Computed values

compound & space group & functional & remark & excess enthalpy over a mechanical mixture of Pmma Cd$_{4}$LaZn and Pmma Cd$_{4}$LaLi [meV/atom] \\
\hline
Cd8La2LiZn & Pmm2 & DFT (r2SCAN) & doubtful: the cell and its end members may not have kept one structure & 1.507 \\